DFT results

PET-MAD, in a cluster expansion on structures that the potential relaxed and DFT didn't predicts that Ba<sub>2</sub>SrLa<sub>5</sub>Ga<sub>12</sub> (R-3m) (pair: Ba Sr) has a disordering temperature by a learned potential's cluster expansion of 170 K, a temperature of full disorder by a learned potential's cluster expansion of 1140 K, a share of antisites at 1000 K by a learned potential's cluster expansion of 58.8 % and an ordering energy by a learned potential's cluster expansion of 2 meV per atom.